DFT results

Calculations on CaFe2PAs [I4mm] with PBEsol yield a density of states within about 0.4 eV of the Fermi level of 0.547 states/eV per atom.

Calculations on Si-site vanadium (site 1 of 2) in MgZnSi2O6 [R3] (7.14% V substitution) with HSE03 (remark: doubtful) yield a theoretical widest gap near the Fermi level of 2.988 eV.

With PBE+D3, we obtain for a (100)-oriented AgLiS surface [Cmcm] (film 9.0 angstroms in thickness) an electron affinity of 2.98 eV.

Calculations on ScTaRuFe [P4mm] with PBEsol yield a density of states within about 0.2 eV of the Fermi level of 0.365 states/eV per atom and a largest spin moment on one atom of 0.149 μB.

With PBEsol, we obtain for Cd5MgS5Se [P31m] a volume of 24.9 Å³ per atom.

Calculations on a 2D sheet of TiVTe4 [P2/m] (1 layer thick) with HSE06 yield a largest spin moment on one atom of 1.774 μB.

Calculations on Sb_Ge in chalcopyrite magnesium germanium phosphide (1-in-8 replacement) with PBEsol yield a theoretical widest gap near the Fermi level of 0.941 eV and a theoretical gap between filled and empty levels of 0.000 eV. Measurements on undoped MgGeP2 (sphalerite, F-43m) find a band gap of 2.0 eV.

Calculations on ScInAl2N4 [R3m] with HSE06 yield a theoretical widest gap near the Fermi level of 2.741 eV and a theoretical gap between filled and empty levels of 2.741 eV.

With PBE, we obtain for Mg2YLu3 [C2] a density of states within about 0.4 eV of the Fermi level of 1.300 states/eV per atom and an energy of mixing from MgY2 and MgLu2 in the R32 structure of 3.310 meV/atom.

Calculations on HfSnS4 [P3m1] with PBE0 yield a theoretical widest gap near the Fermi level of 2.731 eV and a theoretical gap between filled and empty levels of 2.731 eV.

With PBE, we obtain for Br_S in W2SSe3 [P3m1] (1-in-4 replacement) (remark: doubtful: it includes the strain energy of another functional's geometry) a substitution energy of 2.03 eV.

With HSE03, we obtain for LiZnSb [F-43m] a theoretical widest gap near the Fermi level of 1.328 eV and a theoretical gap between filled and empty levels of 1.328 eV.

Calculations on a neutral Rb vacancy in RbNbO3 [P4mm] (30-atom cell) with PBE (remark: doubtful) yield a net spin moment of the cell of 0.106 μB and a largest spin moment on one atom of 0.010 μB.

Calculations on a (110)-oriented cubic boron nitride surface (film 6.4 angstroms in thickness) with RPBE (remark: doubtful: it includes the strain energy of another functional's geometry) yield a surface energy of 2.53 J/m².

Calculations on the (10-10) surface of AlN (aluminum nitride) (film 10.8 angstroms in thickness) with SevenNet-0 (machine-learned potential) yield a surface energy of 2.08 J/m².

With PBEsol, we obtain for a (110)-oriented NbRh surface [P4/mmm] (film 10.0 angstroms in thickness) a surface energy of 2.74 J/m².

With r2SCAN, we obtain for a (110)-oriented rock-salt barium selenide surface (film 9.3 angstroms in thickness) a mean distance to the nearest neighbour of 3.167 Å, a distance between the film's outermost nuclei of 6.842 Å and a shortest distance between two atoms of 3.155 Å.

Calculations on karrooite (MgTi2O5) [Cmcm] with AM05 (remark: doubtful: it includes the strain energy of another functional's geometry) yield a formation energy of -2.99 eV per atom. In experiments on it, the formation enthalpy is -2509.3 kJ/mol, or -3.251 eV/atom (298 K, solution calorimetry).

With PBE+D3(BJ), we obtain for a 2D sheet of WMoSe4 [C2/m] (2L) a cleavage energy of 0.60 J/m².

With PBEsol, we obtain for neutral v_O (next to 2 Hf) in Hf3ZrO8 [I-42m] (pure-element reservoirs, 24-atom supercell) (remark: doubtful: it includes the strain energy of another functional's geometry) a formation energy of 6.31 eV.

Calculations on neutral v_Si (4-fold site) in Si2CGe [P3m1] (36-atom host supercell) with LDA yield a density of states within about 0.4 eV of the Fermi level of 0.163 states/eV per atom.

Calculations on Na2LiF3 [P-3m1] with WC yield a volume of 11.1 Å³ per atom.

With PBEsol, we obtain for the (11-20) surface of CaSrF4 [R-3m] (4.0 Å film) an ionization energy of 7.14 eV.

Calculations on MoWS6 [P4cc] with rev-vdW-DF2 (remark: doubtful: the cell and its end members may not have kept one structure) yield an energy of mixing from WS3 and MoS3 in the P4/ncc structure of -0.288 meV/atom.